Simulation summary

La₇BiTa₈O₈N₁₆ (Fmm2) by HSE06 => cell volume per atom 13.2 Å^3/atom
Lu₂HgO₄ (Fd-3m) by r2SCAN (remark: no self-trapped carrier was found) => electron self-trapping energy 0.00 eV
BaCu₂SnSe₄ (Ama2) by PBEsol => shear modulus of elasticity 22 GPa, Young's modulus of elasticity 55 GPa
KTl₇S₈O₂₄F₈ (Cm) by HSE06 => enthalpy of formation -1.56 eV/atom
Ag3AsS4 (Pmn21), (010) surface by r2SCAN => E_vac − E_VBM 5.75 eV
brucite-type Cd(OH)₂, scheme: MBD-FI, parts: layers by HSE06 without dispersion (on r²SCAN+rVV10's structures) => exfoliation energy per unit area from dispersion-uncorrected HSE06 8.5 meV/Å²
Ba₂GeP₂ (P2₁/c) by r²SCAN+rVV10 => enthalpy of formation -1.07 eV/atom
SbTeSe₂ (P1) by HSE06 => theoretical bandgap energy 0.66 eV
Cs₂HgPtBr₆ (I4/mmm) by r²SCAN+rVV10 => shear modulus of elasticity 9 GPa, Young's modulus of elasticity 24 GPa
Zr₃Al₃C₅ (P6₃/mmc), interstitial fluorine by PBEsol (remark: sensitive to the k-mesh) => binding energy (BE) of one additional F atom 1.07 eV
Ti₃N₂ (C2/m), neutral nitrogen-site vacancy, N-rich chemical potentials by r2SCAN => defect formation energy 3.95 eV
(201)-oriented LiMn₃O₆ surface (Cm) by r2SCAN (remark: may be polar) => γ_surf 0.90 J m⁻²